Computed values

Crystal  Case  Theory  Remark  Core-level W 4f7/2 binding energy (from the Fermi level, calibrated to one measured line) [eV]  Core-level W 4f7/2 binding-energy shift (relative to the substrate's own line) [eV]
clean W(110)  surface W atom (bonded to 10 W, and to O and C of the adsorbate; level with the adsorbate-free surface's top heavy atom; one of 3 alike) beside intact adsorbed tricarbonyl(2,3-dimethylbutadiene)ruthenium, adsorbed at an areal density of 0.88/nm²  RPBE ΔSCF on r²SCAN+rVV10 geometries  its lab check passed, but had no case like this; at best metastable, as a reacted form is lower  31.37  -0.02